Computed values

conversion of surface-bound cyclo[C(CHC)CCHCHCH] to cyclo[C(CHC)CCCHCH] by O adatoms, with OH* as co-product, on Ir(111); RPBE//rev-vdW-DF2; activation barrier from the separately adsorbed reactants 1.38 eV
the reaction Mo((CH3)3CN)2(N(CH3)2)2* + O* → Mo((CH3)3CN)2(CH3NCH2)(N(CH3)2)* + OH* on Mo(110); rev-vdW-DF2 (remark: this method missed its lab check); activation barrier from the separately adsorbed reactants 1.44 eV
CH3CH* + O* → CH3C* + OH* on Ru(10-11); optB88-vdW//rev-vdW-DF2 (remark: the same calculation in rev-vdW-DF2 missed its lab check); activation barrier from the separately adsorbed reactants 1.00 eV
CH3CH2C(O)CHCHCHCH* + O* → CH3CHC(O)CHCHCHCH* + OH* on Rh(111); rev-vdW-DF2 (remark: this method missed its lab check; the barrier may be too low, as DFT didn't follow the whole path); activation barrier from the separately adsorbed reactants 0.88 eV